Calculated properties

low-pressure Mg$_3$BN$_3$(10$\bar{1}$0) covered by cubic PbS(111) by r2SCAN+rVV10 with HSE06 band edges -> valence band step from Mg$_3$BN$_3$ to PbS 0.74 eV
monoclinic La$_2$SiO$_5$(10$\bar{1}$) covered by cubic ZrO$_2$(110) by r2SCAN+rVV10 with HSE06 band edges -> valence band step from La$_2$SiO$_5$ to ZrO$_2$ 0.50 eV, conduction band step from La$_2$SiO$_5$ to ZrO$_2$ -0.75 eV
tetragonal Na$_2$HgO$_2$(001) covered by hexagonal MoSe$_2$(0001) by r2SCAN+rVV10 with HSE06 band edges -> valence band step from Na$_2$HgO$_2$ to MoSe$_2$ -0.30 eV, conduction band step from Na$_2$HgO$_2$ to MoSe$_2$ -1.69 eV
tetragonal Cu$_2$HgGeS$_4$(110) covered by cubic AlSb(110) by r2SCAN+rVV10 with HSE06 band edges -> valence band step from Cu$_2$HgGeS$_4$ to AlSb 0.07 eV, conduction band step from Cu$_2$HgGeS$_4$ to AlSb 0.54 eV
orthorhombic ScAlN$_2$(010) [wurtzite (10-10)] covered by orthorhombic MgGeN$_2$(100) by r2SCAN+rVV10 with HSE06 band edges -> valence band step from ScAlN$_2$ to MgGeN$_2$ 0.11 eV, conduction band step from ScAlN$_2$ to MgGeN$_2$ 0.07 eV
P21/m HfS3(001) on P63mc GaN(11-20) by r2SCAN+rVV10 with HSE06 band edges -> valence band step from GaN to HfS$_3$ -0.62 eV, conduction band step from GaN to HfS$_3$ -1.88 eV
half-Heusler NdPdBi(110) covered by cubic CdTe(110) by r2SCAN+rVV10 with HSE06 band edges (remark: 4f levels left out) -> valence band step from NdPdBi to CdTe -1.32 eV, conduction band step from NdPdBi to CdTe -0.24 eV
foordite SnNb$_2$O$_6$(100) covered by hexagonal WS$_2$(0001) by r2SCAN+rVV10 with HSE06 band edges -> valence band step from SnNb$_2$O$_6$ to WS$_2$ 0.14 eV, conduction band step from SnNb$_2$O$_6$ to WS$_2$ -0.84 eV
Pnma GdScO3(100) on F-43m ZnS(110) by r2SCAN+rVV10 with HSE06 band edges (remark: 4f levels left out) -> valence band step from ZnS to GdScO$_3$ -1.63 eV, conduction band step from ZnS to GdScO$_3$ 1.25 eV
I-4 ZnAl2Te4(100) on Fm-3m CrN(100) by r2SCAN+rVV10 with HSE06 band edges -> valence band step from CrN to ZnAl$_2$Te$_4$ -0.43 eV, conduction band step from CrN to ZnAl$_2$Te$_4$ 0.15 eV
P42/mnm MgF2(100) on P-43m Cu3NbS4(110) by r2SCAN+rVV10 with HSE06 band edges -> valence band step from Cu$_3$NbS$_4$ to MgF$_2$ -5.38 eV, conduction band step from Cu$_3$NbS$_4$ to MgF$_2$ 1.67 eV
cubic MgTe$_2$(100) covered by tetragonal Sr$_4$P$_2$O(001) by r2SCAN+rVV10 with HSE06 band edges -> valence band step from MgTe$_2$ to Sr$_4$P$_2$O 0.39 eV, conduction band step from MgTe$_2$ to Sr$_4$P$_2$O 0.55 eV